First-principles data

## Cd3SnTe4 [R-3m, rhombohedral], using the Pb3SnTe4 cell parameters
DFT-LDA results
density of states N(E) averaged over approximately EF ± 0.2 eV: 0.285 states/eV per atom

## AlCuMo [P4/nmm, tetragonal]
MACE-MPA-0 (machine-learned potential) results
volume: 14.2 A^3/atom

## CrRuTaZr [P4mm, tetragonal], using the TaNbCrRu cell parameters
MACE-MPA-0 (machine-learned potential) results
remark: without LO-TO splitting
top zone-centre optical mode: 253 cm^-1

## Mn2AlPd9 [P-3m1]
HSE results
density of states N(E) averaged over approximately EF ± 0.4 eV: 0.496 states/eV per atom
spin polarization ratio near the Fermi energy: -37.42 %
highest Gamma-point phonon wavenumber of the calculated cell: 228.7 cm^-1
max. atomic spin moment ms: 4.485 Bohr magnetons
MnPd3–AlPd3 mixing energy (Pm-3m endmembers as reference): -0.291 meV/atom

## Hf2Ta3MoC6 [P-3m1]
HSE results
density of states N(E) averaged over approximately EF ± 0.4 eV: 0.265 states/eV per atom

## B2In2PSb3 [P3m1, trigonal]
GGA-PBEsol results
volume: 23.2 A^3/atom

## MnPt5 [Cmmm]
HSEsol results
volume: 14.7 A^3/atom

## InY5 [P4/mmm, tetragonal]
optB88-vdW results
volume: 30.0 A^3/atom